DFT results

MgCd3ZnTe5 (space group Cm), +2% biaxial strain in the (001) plane by SevenNet-l3i5 (machine-learned potential) → atomic volume 35 Å^3/atom
orthorhombic Au5PdSn2 intermetallic (space group Pmm2) by SevenNet-l3i5 (machine-learned potential) (remark: doubtful: it relaxed to a cell whose proportions differ from the given one's by over 8%) → E_form -0.1 eV per atom
KMnCu2F7 (space group C2/m) by PBE+U → computed lowest unoccupied minus highest occupied band energy on the Brillouin-zone sampling grid (can exceed the band gap, 0 if smaller than 0.1 eV) 0.00 eV
orthorhombic HfTa2TiSi4 (hafnium tantalum titanium silicide) (space group Pmmm), at a pressure of 10 GPa by DFT-PBE → density of states within about 0.2 eV of the Fermi energy 0.457 states/eV per atom
monoclinic Li2MnO3 by DFT (LDA) → net spin moment 0.0 μB/atom
rhombohedral MgZnSe2 (magnesium zinc selenide) (space group R-3m), uniaxial strain ∥ [0001]: +1% by PET-OMat-S (machine-learned potential) → lowest zone-centre optic mode frequency (negative when imaginary) 37.87 cm-1
C15 NbCr2 (space group Fd-3m), +1% biaxial strain in the (111) plane by revPBE → density of states within about 0.2 eV of the Fermi energy 1.115 states/eV per atom
orthorhombic Pb2ZrSnO6 (lead zirconium tin oxide) (space group Pmm2), uniaxial strain ∥ [100]: -0.75% by DFT-PBE → computed electronic band gap 2.6 eV